amorphous MgSiO3, reaction Si-O + NH3 → Si-NH2 + H-O of one molecule with one Si-O bond, at one 1.65 Å bond picked for a low transition state, with the attacked Si bonded to 4 O, and the leaving O to 1 Si and 2 Mg at angles of 93° and 113° to the bond / r²SCAN on r²SCAN+rVV10 geometries (remark: not checked against measurements; a learned potential made the glass; other bonds change too; the search is unsure in glasses with a metal) / energy of the unreacted molecule adjacent to the bond vs. the isolated molecule and guest-free glass -0.70 eV